Within DFT-HSE06, Mg2ZnCdS3Se (P4/mmm) is found to have an atomic volume of 18.8 Å³/atom.
HfVO4 (P21/c) was studied in DFT-r2SCAN, where its atomic volume equals 10.6 Å³/atom.
Within DFT-PBEsol, Mn3CrCo4Ge4 (C2/m) is found to have an atomic volume of 11.8 Å³/atom.
La2NiSb (Pnma) was studied in DFT-r2SCAN, where its atomic volume equals 27.9 Å³/atom.